SrSiN₂ in I4̄2d was studied in RPA@r²SCAN, where its formation energy per atom equals -1.26 eV per atom.

Within r²SCAN+SOC, the Ca-Rh-Al compound Ca₂RhAl₃ in R3̄m is found to have a formation energy per atom of -0.55 eV per atom.

Hf2ZnN in R-3m was studied in PET-MAD-S 1.6 (machine-learned potential), where its formation energy per atom equals -1.06 eV per atom.

Within DFT-HSE06, AuSn2Sb in R-3m is found to have a formation energy per atom of -0.01 eV per atom.

SrOs₂O₆ (strontium osmium oxide) in P3̄1m was studied in revTPSS, where its formation energy per atom equals -1.35 eV per atom.

Within TM, CaSrSSe in R3m is found to have a formation energy per atom of -2.19 eV per atom.

Ti₂Nb₂CN₂ in Imm2 was studied in SevenNet-0 (machine-learned potential), where its formation energy per atom equals -1.11 eV per atom.

Within optB88-vdW, the W-Pt-Co-Cu compound W₃Pt₆CoCu₂ in Cmmm (remark: doubtful: it includes the strain energy of another functional's geometry) is found to have a formation energy per atom of -0.19 eV per atom.

the Nb-Pt compound NbPt₃ in P6₃/mmc was studied in SCAN, where its formation energy per atom equals -0.81 eV per atom.

Within DFT-PBEsol, MoGaN2 in P3m1 is found to have a formation energy per atom of -0.25 eV per atom.

Within DFT-r2SCAN, NiCoMn₂Y₂Ge₄ in C222 is found to have a formation energy per atom of -0.62 eV per atom.

the La-Zn-Ga-Al compound LaZnGa₂Al₄ in P4/mmm was studied in optB86b-vdW, where its formation energy per atom equals -0.31 eV per atom.

TiSn₂Te₆ (titanium tin telluride) in P3̄1m was studied in DFT (LDA) (remark: doubtful: it includes the strain energy of another functional's geometry), where its formation energy per atom equals -0.24 eV per atom.

the Y-Pt-Pd-Ga compound Y₂Pt₃PdGa₂ in P3m1 was studied in TM (remark: doubtful: it includes the strain energy of another functional's geometry), where its formation energy per atom equals -0.97 eV per atom.

Within rSCAN, MgAs₂ (magnesium arsenide) in I4₁22 is found to have a formation energy per atom of -0.43 eV per atom.

Within DFT-HSE06, SnGeSi6 in Cm is found to have a formation energy per atom of 0.07 eV per atom.

Within DFT-r2SCAN, HfTi₄MoN₆ (hafnium titanium molybdenum nitride) in P4/mmm is found to have a formation energy per atom of -1.62 eV per atom.

Mg₃ZnO₄ (magnesium zinc oxide) in Pm was studied in RPA@r²SCAN, where its formation energy per atom equals -2.65 eV per atom.

Within LAK, Zn₃HfTi₂N₆ (zinc hafnium titanium nitride) in C2/m (remark: doubtful: it includes the strain energy of another functional's geometry) is found to have a formation energy per atom of -0.98 eV per atom.

the Ba-Ca-Mg compound BaCaMg in I4mm was studied in DFT-PBEsol, where its formation energy per atom equals -0.04 eV per atom.

GeBi₄STe₆ in P3̄m1 was studied in PET-OMat-S (machine-learned potential) (remark: doubtful: it includes the strain energy of another functional's geometry), where its formation energy per atom equals -0.22 eV per atom.

Within PET-MAD-S 1.6 (machine-learned potential), TaSi₂CGe₂ in Imm2 is found to have a formation energy per atom of 0.27 eV per atom.

HfCuNiAl in F-43m was studied in MS-PBEl, where its formation energy per atom equals -0.53 eV per atom.

La4SiSeS2 in P2/m was studied in DFT-r2SCAN, where its formation energy per atom equals -2.03 eV per atom.